[B2GP-PLYP-D3(BJ)//ωB97X-D3(BJ)] gaseous Mo(NH2)⁻, quintet, anion of: amidomolybdenum: electronic energy of the septet relative to the quintet = 0.32 eV
[r²SCAN] a-InGaZnO (In:Ga:Zn = 2:3:1), Ga atom (bonded to 5 O; 3.61 Å from the defect) at an O vacancy holding one H (charge +1; as H on metal; the missing O was bonded to 2 In and 1 Ga; nearest metals Ga at 1.7 Å, In at 2.1 Å, In at 3.3 Å, In at 3.5 Å and Ga at 3.6 Å) (remark: not checked against measurements; a learned potential made the glass; without the cell's charged background, about 0.2 eV higher per unit of positive charge; with the core hole its sign may differ): initial-state Ga 1s binding-energy shift (relative to its element's mean in the defect-free film) = -0.07 eV, initial-state Ga 1s binding-energy shift (relative to the same atom without the defect) = 0.20 eV
[rev-vdW-DF2] Hacac adsorbed on Al/Ir-terminated IrAl(110), Hacac: acetylacetone (enol) (remark: this method missed its lab check on binding energies): harmonic free energy of adsorption at 10 Pa (200 °C) = 0.04 eV, harmonic free energy of adsorption at 10 Pa (300 °C) = 0.35 eV, harmonic free energy of adsorption at 10 Pa (400 °C) = 0.66 eV
[r²SCAN] elemental silicon, C–C defect pair (C_i–C_i), charge -1, C2h symmetry, local vibrational mode: the 5th highest of 5, mostly of atoms other than the defect's C and C: share of the mode's kinetic energy (on a Si 1.81 Å from the defect's C) = 0.39, share of the mode's kinetic energy (on a Si 1.79 Å from the defect's C) = 0.30, share of the mode's kinetic energy (on a Si 1.76 Å from the defect's C) = 0.17
[rev-vdW-DF2] reaction CH2CCH* + O* → CH2CC* + OH* on the Mo(111) surface (remark: this method missed its lab check): activation barrier from the separately adsorbed reactants = 1.35 eV
[HISS] 4H-carborundum [#186], Hg on the Si site, at a hexagonal (h) Si lattice site, total spin moment 1 μB in the -1 charge state and 0 μB in the -2 charge state (remark: this method missed its lab check): transition level above valence band (-1/-2) = 1.81 eV, transition level below conduction band (-1/-2) = 1.87 eV
[transition-state theory on optB88-vdW//r²SCAN+rVV10] clean Cu(111) surface, reaction EtI → I* + C2H5* (EtI = iodoethane), cell footprint 0.88 nm², gas pressure set to 10 Pa (remark: r2SCAN+rVV10 missed its lab check on sticking probabilities; the product can fall back, so it assumes a further step that takes 1 s): log10 of the net rate per site in s⁻¹, ignoring competing reactions (150 °C) = 2.8, log10 of the net rate per site in s⁻¹, ignoring competing reactions (250 °C) = -0.1, log10 of the net rate per site in s⁻¹, ignoring competing reactions (350 °C) = -2.0, log10 of the net rate per site in s⁻¹, ignoring competing reactions (450 °C) = -3.4
[ωB97M-V//ωB97X-D3(BJ)] gaseous ZrMe2, name: dimethylzirconium (remark: not checked against measurements; a ground state's spin is unsure): vertical ionization energy = 6.28 eV, adiabatic ionization energy = 6.12 eV, vertical electron affinity = 0.62 eV, adiabatic electron affinity = 0.72 eV
[r²SCAN ΔSCF] reduced-density amorphous InGaZnO4 (ρ = 5.24 g cm⁻³), O atom (neighbours Ga at 1.86 Å (which has 3 O), Zn at 2.06 Å (5 O), Zn at 2.16 Å (4 O), In at 2.19 Å (5 O); 2.7 Å from the defect) at interstitial H (charge -1; as H on metal; nearest metals Ga at 1.6 Å, Ga at 2.5 Å, In at 2.7 Å, Ga at 3.2 Å and Ga at 3.8 Å) (remark: not checked against measurements; a learned potential made the glass; usually not the lowest form at this charge; without the cell's charged background, about 0.2 eV higher per unit of positive charge): core-level O 1s binding-energy shift (relative to its element's mean in the defect-free film) = -0.73 eV
[scalar-relativistic r²SCAN] an isolated pair of neutral Rb and Cd atoms, lowest electronic state found: energy of the next electron configuration found above the lowest (2 Å apart) = 0.29 eV, energy of the next electron configuration found above the lowest (2.2 Å apart) = 0.16 eV, energy of the next electron configuration found above the lowest (2.4 Å apart) = 0.03 eV, energy of the next electron configuration found above the lowest (2.6 Å apart) = 0.10 eV, energy of the next electron configuration found above the lowest (2.8 Å apart) = 0.25 eV, energy of the next electron configuration found above the lowest (3 Å apart) = 0.39 eV
[rev-vdW-DF2] hydroxylated α-Al2O3(0001), with 15.3 bridging OH per nm², band of the O-C stretch of CH3 bonded to O (mixed with the rock of CH3 bonded to O; the higher in wavenumber of 2 such; one mode per cell) at the reacting site after the step O-H* + Hf(OMe)4 → O-Hf(OMe)3* + MeOH, 1.4 nm² cell (remark: the product may have lower forms): mean length of the stretching bonds = 1.396 Å
[transition-state theory on HSE06-D3(BJ)//r²SCAN+rVV10] AlN(0001) with 75% of the surface Al atoms bearing NH2 and 25% bearing NH3, bis(acetylacetonato)dioxomolybdenum adsorbed, cell footprint 1.00 nm², gas pressure set to 10 Pa (remark: not checked against measurements; crowded by its periodic images; the polar slab has an unscreened field): log10 of the equilibrium fractional coverage by the intact molecule, ignoring reactions (250 °C) = -5.5
[PBE0-D3(BJ)//ωB97X-D3(BJ)] gas-phase ion-pair formation e⁻ + FeCp(SiH3)(CO)2 → FeCp(SiH3)(CO)⁻ + CO⁺ + e⁻ (remark: not checked against measurements; the double hybrid and the other functionals disagree): thermochemical threshold energy at 0 K = 14.31 eV
[HSE] H at an interstitial site in amorphous In-Ga oxide (In:Ga = 1:1 at. ratio), Δμ = 0 relative to ½H2, EF = CBM, sample 2 with 180 atoms (remark: a learned potential made the glass; the activation energy is too high, to judge by measurements; the highest saddle's energy is only estimated): lowest formation energy plus long-range migration barrier (charge +1) = 0.25 eV
[r²SCAN-D4//PBE0-D3(BJ)] gas-phase reaction SiH2I2 → SiI2 + H2 (remark: not checked against measurements): reaction enthalpy at 298 K = 140.8 kJ/mol
[PBEsol on HSE06 geometries] beta-Si3N4 [P63/m], Al on Si's site, charge 0, spin 1/2, about Cs symmetry, nucleus: Al with 4 N at 1.81 to 1.91 Å, part of the defect, 1.91 Å from the atom with the most spin (remark: the isotropic part lacks core polarization): isotropic ²⁷Al hyperfine coupling a = -12.9 MHz, axial ²⁷Al hyperfine coupling b (A∥ = a + 2b) = 0.33 MHz